Simulation summary

When an In atom (bonded to 6 O at 2.08 to 2.47 Å) in low-density amorphous InGaZnO$_{4}$ (5.53 g/cm³) (quenched structure 1, no defects) is calculated with DFT-r2SCAN (remark: such values missed their lab check, which had only other elements; a learned potential made the glass), the quadrupole coupling constant C_Q of ¹¹⁵In is 179 MHz and the asymmetry parameter η of the electric field gradient tensor is 0.77.